First-principles data

Task: estimate the r2SCAN result for Cu substituting for Zn in Mg3Zn2 [C2/m] (1 in 12).
Answer: cell parameter a 8.948 Å, lattice parameter b 5.497 Å, c-axis length 4.421 Å, average distance from the impurity site to the 10 nearest atoms 2.756 Å and ΔV_atom/V_atom -0.737 %

Task: estimate the r2SCAN result for Zr5Ti3N8 [Cmm2].
Answer: cell parameter a 6.319 Å, lattice parameter b 8.950 Å and c-axis length 6.316 Å

Q: What does r2SCAN+rVV10 give for NbW2S4Te2 [Cm]?
A: The cell parameter a is 16.18 Å, the lattice parameter b is 3.360 Å, the c-axis length is 7.528 Å, the density is 7.416 g/cc, the mean nearest-neighbour distance is 2.486 Å and the β (conventional cell) is 112.5 degrees.

Task: estimate the r2SCAN result for Fe substituting for Cu in delafossite CuAlO2 [R-3m] (14.3% Fe).
Answer: cell parameter a 2.844 Å, c-axis length 17.02 Å and ΔV_atom/V_atom 0.356 %

Task: estimate the r2SCAN result for HfZrBi [Pnma].
Answer: cell parameter a 7.525 Å, lattice parameter b 3.944 Å, c-axis length 9.501 Å, density 11.28 g/cc, mean nearest-neighbour distance 2.985 Å and min. internuclear distance 2.951 Å

Task: estimate the r2SCAN result for silver-site magnesium (MgAg) in AgHg2BSe4 [I-4] (1 in 4).
Answer: cell parameter a 5.923 Å, c-axis length 11.10 Å, average distance from the impurity site to the 4 nearest atoms 2.590 Å and ΔV_atom/V_atom 0.801 %

Task: estimate the r2SCAN+rVV10 result for manganese-site tin (SnMn) (next to 3 F and 3 S) in LiMn3S4F2 [P-3m1] (1 in 9).
Answer: cell parameter a 3.454 Å, c-axis length 15.66 Å, average distance from the impurity site to the 6 nearest atoms 2.274 Å and ΔV_atom/V_atom 2.281 %

Q: What does PBEsol give for thallium-site lead (PbTl) (site 2 of 2) in SrTl2SnCl6 [R3] (1 in 8)?
A: The cell parameter a is 7.781 Å, the c-axis length is 17.96 Å, the average distance from the impurity site to the 6 nearest atoms is 2.997 Å and the ΔV_atom/V_atom is -2.595 %.

Q: What does r2SCAN+rVV10 give for GeTe [R-3m]?
A: The cell parameter a is 4.016 Å, the c-axis length is 24.43 Å, the density is 5.845 g/cc, the mean nearest-neighbour distance is 2.749 Å and the average interlayer spacing is 8.145 Å.
When GeTe (R3m) is measured, the density is 6.14 g/cm³.

Task: estimate the r2SCAN result for Co substituting for Au in A15 V3Au [Pm-3n] (1 in 8).
Answer: cell parameter a 4.814 Å, average distance from the impurity site to the 12 nearest atoms 2.598 Å and ΔV_atom/V_atom -1.595 %

Q: What does r2SCAN give for tin-site lutetium (LuSn) in L12 Pd3Sn [Pm-3m] (25% Lu)?
A: The cell parameter a is 4.014 Å, the average distance from the impurity site to the 12 nearest atoms is 2.852 Å and the ΔV_atom/V_atom is 1.014 %.

Q: What does r2SCAN give for Sr2Zr2Sb2OF2 [I4/mmm]?
A: The cell parameter a is 4.350 Å and the c-axis length is 20.49 Å.

Q: What does r2SCAN give for antimony-site bismuth (BiSb) in RbGaSbH [P3m1] (1 in 9)?
A: The cell parameter a is 4.409 Å, the c-axis length is 6.297 Å, the average distance from the impurity site to the 3 nearest atoms is 2.761 Å and the ΔV_atom/V_atom is 0.567 %.

Q: What does r2SCAN+D3(BJ) give for CdHg2S3 [C2]?
A: The cell parameter a is 6.937 Å, the lattice parameter b is 4.218 Å and the c-axis length is 9.636 Å.

Q: What does r2SCAN give for BaAu8Zn4 [C2/m]?
A: The cell parameter a is 10.63 Å, the lattice parameter b is 9.352 Å and the c-axis length is 5.428 Å.

Q: What does r2SCAN give for Al substituting for Hg (next to 2 Se and 2 Te) in Cd3Hg2Se4Te [P1] (1 in 6)?
A: The cell parameter a is 4.416 Å, the lattice parameter b is 6.216 Å, the c-axis length is 11.64 Å, the average distance from the impurity site to the 4 nearest atoms is 2.532 Å and the ΔV_atom/V_atom is -0.275 %.